r²SCAN+rVV10 gives SiF2 adsorbed on hydroxylated m-HfO2(-111), 2.3 terminal + 2.3 bridging OH nm⁻² (intact molecule, surface coverage 0.76 nm^-2) a surface preparation energy (distortion to the adsorption geometry) of 1.05 eV, an adsorbate preparation energy of 0.11 eV, an interaction energy between the deformed adsorbate and the deformed surface of -3.40 eV, a ΔEc,nl on adsorption (nonlocal dispersion term) of -0.25 eV, a ΔZPE of adsorption of 0.07 eV and a maximum harmonic frequency of the adsorbate of 841 cm⁻¹. PBE0-D3(BJ) on r²SCAN+rVV10 geometries gives the reaction B-O + H2O → B-OH + H-O of one molecule with one B-O bond in borosilicate glass with four B to 15 Si (modelled as Si30B8O72) (at one 1.37 Å bond picked for a low transition state, with the attacked B bonded to 3 O, and the leaving O to 1 B and 1 Si at an angle of 124° to the bond) (remark: the same calculation in r2SCAN+rVV10 missed its lab check on reaction energies; the glass is a bond-switching model) a ΔrE relative to the infinitely separated molecule and glass, negative if exoergic of -0.61 eV. DFT-PBEsol gives a manganese-vacancy complex (V_Ru–Mn_Ru) in hexagonal close-packed ruthenium metal (in the lowest-energy configuration along its migration path) (remark: a rival form or path lies close; this method missed its lab check) a V_rel of -5.9 Å³. r²SCAN+rVV10 predicts that a C atom (in C6H18HfN3; bonded to 3 H and N; C-N 1.47 Å) of the adsorbed product of the step O-H* + Hf(NMe2)4 → O-Hf(NMe2)3* + HNMe2 on amorphous InGaZnO4 surface at a coverage of 6.9 OH per nm² (at a coverage of 0.86/nm²) (remark: one small patch, and a learned potential made the glass; the surface is metastable, as it has a lower form; the product may have lower forms) has a C-H bond length (min) of 1.09 Å, a longest C–H bond of 1.10 Å and a height z (z = 0 at the top heavy atom of the adsorbate-free surface) of 1.4 Å. r²SCAN molecular dynamics gives one impact of a neutral 50 eV Ar atom on bare Si(100), with buckled dimers (p(2×2)) (incident at 55° from the normal, on a line that passes 0.80 Å from Si at the top and 1.31 Å from Si 1.4 Å below the top, slab at 0 K, depths below the host's highest atom, negative above it) (remark: one trajectory, not a mean) a kinetic energy of the target slab 154.4 fs into the simulation of 6.78 eV. PBE0-D3(BJ)/SMD//B3LYP-D4 gives the aqueous cleavage of the Ti-N bond of Ti(NH2)3-NHTi(NH2)3 (a cluster model of a nitrogen-rich nitride of Ti) by F⁻ (1 M etchant, 3 more waters treated explicitly, bond from the metal to the incoming group forms first) (remark: this method missed its lab check; the change with temperature is unreliable; rough, as its top isn't a saddle; the metal has fewer neighbors than in many solids, so may react far more easily than its film; the metal may hold too few waters; ωB97M-V's barriers on metals are below measured ones; forms with a further bridge, which can be much lower, were left out) a lg(k/s⁻¹) per bond from Eyring theory at 80 °C and c(etchant) = 1 mol/L of 8.1. HSE06 on r²SCAN geometries predicts that an O atom (bonded to 4 In; 3.21 Å from the defect) at an O vacancy holding two H (charge +2; as one H on metal and a hydroxyl; the missing O was bonded to 4 In; nearest metals In at 2.1 Å, In at 2.2 Å, In at 2.3 Å, In at 2.3 Å and In at 3.4 Å) in amorphous phase of In-Ga-Zn-O with 10:1:1 cation stoichiometry (remark: such values missed their lab check; a learned potential made the glass) has a ¹⁷O quadrupolar coupling constant C_Q of 1.94 MHz. B3LYP-D4/C-PCM with 12 explicit outer waters predicts that [Ga(C2O4)2(H2O)2]⁻(aq) (octahedral, singlet, ligand bound by 4 carboxyl O; ligand, in any protonation state: oxalate) has a Ga–O(ligand carboxyl) bond distance (mean) of 1.991 Å, an average Ga–OH₂ bond length of 1.994 Å, a hydrogen-bond number NHB (donor: solute, acceptor: outer waters) of 4 and a nHB accepted from outer-shell waters of 7. ωB97M-V//r²SCAN+rVV10 predicts that the etch step (*O)SiF3 + HF(g) → *OH + SiF4(g) (HF breaking the last Si-O back bond, with a neighbouring group of the surface as the proton's relay; once the site has reacted with 2 HF) on SiO2(101) (α-cristobalite) with a surface hydroxyl density of 4.9 nm⁻² in the form of single silanols (cell area 1.63 nm²) (remark: not checked against measurements) has an initial-state adsorption energy E_ads (negative values indicate binding) of -0.63 eV, an overall reaction energy, separated reactants to separated products of -0.08 eV, an overall reaction energy at the most favorable site found, separated reactants to separated products of -0.13 eV, an energy of reaction from the isolated reactants to the adsorbed products, without desorption of -0.43 eV and an energy change on desorption of the gaseous product of 0.35 eV. LAK on r²SCAN geometries predicts that an In atom (bonded to 5 O; 3.87 Å from the defect) at an O vacancy (charge 0; the missing O was bonded to 4 Ga; nearest metals Ga at 1.3 Å, Ga at 1.6 Å, Ga at 2.3 Å, Ga at 2.3 Å and Ga at 3.4 Å) in In-Ga-O in the amorphous phase (In:Ga at. ratio 1:5) (remark: such values missed their lab check, which had only other elements; a learned potential made the glass) has a ¹¹⁵In NQCC (C_Q) of 422 MHz. DFT-PBEsol predicts that the Ruddlesden-Popper phase Sr2TiO4 ((001) film at +2% biaxial strain, space group Fmm2, the ideal Ruddlesden-Popper cell's axes a ≤ b) (remark: the same calculation in PBEsol on the r2SCAN+rVV10 structure missed its lab check) has an a-axis high-frequency permittivity ε∞ of 5.02, an ε∞ along b of 5.02 and an optical permittivity ε∞ along c of 4.84. scalar-relativistic r²SCAN gives a neutral V atom interacting with a neutral Ga atom in vacuum (lowest-energy electronic state found) an ε_HOMO(R = 0.25 Å) of -5.62 eV, an ε_HOMO(R = 0.3 Å) of -5.89 eV, an ε_HOMO(R = 0.35 Å) of -5.21 eV, an ε_HOMO(R = 0.4 Å) of -5.76 eV, an ε_HOMO(R = 0.45 Å) of -5.03 eV and an ε_HOMO(R = 0.5 Å) of -3.86 eV. scalar-relativistic PBE0 predicts that a neutral Br atom interacting with a neutral Te atom in vacuum (lowest electronic state found, classical scattering, repulsive part of the potential, vs. center-of-mass energy) (remark: not checked against measurements) has a MTCS at 100 eV of 5.22 Å², a MTCS at 300 eV of 3.24 Å², a MTCS at 1000 eV of 1.79 Å² and a MTCS at 3000 eV of 0.933 Å². PBEsol on rescaled r²SCAN geometries predicts that a single H atom inserted into amorphous Ti37Al27C36 (one simulation cell, energetically preferred site, four Ti atoms at 1.92, 1.99, 2.03 and 2.22 Å, ZPE neglected) (remark: not checked against measurements; a learned potential made the glass) has an incorporation energy per atom at the most stable site (H2 gas reference) of -0.36 eV. transition-state theory on rev-vdW-DF2//r²SCAN+rVV10 predicts that the reaction O-[C3H9Si]* + GaCl3 → O-GaCl2* + [C3H9Si]Cl at a full inhibitor layer of (dimethylamino)trimethylsilane (bound by SiMe3(NMe2) + H* → SiC3H9* + C2H7N; 2.7 per nm²) on a-Al2O3 with a surface OH coverage of 7.2 per nm² (in-plane cell area 1.11 nm², pressure of the gas 10 Pa) (remark: not checked against measurements; one patch of a glass that a learned potential made; the slab has a lower form; with estimated vibrations) has a log10 of the forward rate constant from the adsorbed state (s⁻¹) at 250 °C of -1.5. PBEsol ΔSCF on HSE06 geometries gives a Si atom (bonded to 2 O at 1.64 to 1.65 Å and 2 Si at 2.36 Å; 5.6 Å from the defect's centre; 0.7 Å into the Si0.75Ge0.25 from the interface) at interstitial H (charge -1; 0.2 Å into the amorphous SiO2 from the interface) in a stack of SiO2-capped Si0.75Ge0.25(001) pseudomorphically strained to silicon (remark: atoms' shifts narrowly missed their lab check; one small model of the interface; the alloy is an ordered stand-in; the frozen core made Si's shifts 12% too large in test molecules) a Si 2p binding energy shift referenced to the average in the interior of defect-free Si0.75Ge0.25 of 1.56 eV, an initial-state term of the Si 2p XPS chemical shift, measured from the mean peak position within the Si0.75Ge0.25 layer of the defect-free model of 0.86 eV and a ΔEB(Si 2p), final-state component, referred to the average line inside the Si0.75Ge0.25 in the defect-free structure of 0.70 eV. scalar-relativistic r²SCAN predicts that an isolated pair of neutral S and Se atoms (lowest electronic state found, spin-unrestricted) has a ⟨S²⟩ at 0.2 Å of 2.00, a ⟨S²⟩ at 0.25 Å of 2.00, a ⟨S²⟩ at 0.3 Å of 2.00, a ⟨S²⟩ at 0.35 Å of 6.01, a ⟨S²⟩ at 0.4 Å of 6.01 and a ⟨S²⟩ at 0.45 Å of 6.01. rev-vdW-DF2//r²SCAN+rVV10 predicts that an inhibitor layer of pyridine (bound by pyridine → pyridine*) on amorphous Ta2O5 with 4.7 OH per nm² (1.27 nm² cell) (remark: r2SCAN+rVV10 missed its lab check on layers' densities and losses; one patch of a glass that a learned potential made; the slab has a lower form) has a ΔE_rxn per added molecule, 0 → 0.8 nm⁻² of -1.39 eV. r²SCAN+rVV10//PBE0-D3(BJ) gives the gas-phase reaction SiH2(CH3)2 → SiHCH3 + CH4 (remark: not checked against measurements) an enthalpy of reaction at 298 K of 239.3 kJ/mol. ωB97M-V//PBE0-D3(BJ) predicts that the gas-phase reaction Sn(SiMe3)Cl3 → SnCl3 + SiMe3 has a bond dissociation enthalpy (BDE) at 298 K of 306.4 kJ/mol, a Gibbs energy change on reaction at 298 K and 1 bar of 255 kJ/mol, a Gibbs energy change on reaction at 500 K and 1 bar of 218 kJ/mol and a Gibbs energy change on reaction at 700 K and 1 bar of 181 kJ/mol. DFT-PBEsol gives rutile TiO2 with 2 Ti replaced by Al and 1 oxygen vacancy in a supercell of 16 formula units (lowest arrangement found, (101) film at 0% biaxial strain, space group Cm, the ideal rutile cell's axes) (remark: not checked against measurements; functionals give different space groups; for one orientation of the dopants; undoped rutile TiO2 comes out much too soft; includes local shifts around the defects) an average a-axis polar displacement of titanium atoms of 0.036 Å, an avg. Ti polar shift ∥ b of 0.036 Å and a mean polar off-centring of titanium along the c axis of 0.035 Å. ωB97X-D3(BJ) gives gaseous AlMe3(AsH3) (name: (arsine)trimethylaluminium) an energy of zero-point vibrations of 3.574 eV. optB88-vdW//r²SCAN+rVV10 gives the reaction N-H* + Ru(dmpd)2 → N-Ru(dmpd)* + Hdmpd (Ru(dmpd)2 = bis(2,4-dimethylpentadienyl)ruthenium) on β-Si3N4(0001) with surface group densities of 6.0 nm⁻² (OH) and 6.0 nm⁻² (NH) (supercell area of 1.50 nm²) (remark: r2SCAN+rVV10 missed its lab check on barriers; a higher saddle may lie on the way; the slab has a lower form) an activation barrier from the adsorbed state of 2.13 eV and an ETS − E(separated reactants) of 1.10 eV. LAK on r²SCAN geometries predicts that an O atom (bonded to 3 In and 1 Zn; 3.09 Å from the defect) at an O vacancy holding one H (charge +1; as H on metal; the missing O was bonded to 3 In and 1 Zn; nearest metals Zn at 2.0 Å, In at 2.2 Å, In at 2.2 Å, In at 2.7 Å and Zn at 3.3 Å) in In-Zn-O in the amorphous phase (In:Zn at. ratio 1:1) (remark: such values missed their lab check; a learned potential made the glass) has a ¹⁷O quadrupolar coupling constant C_Q of 3.29 MHz.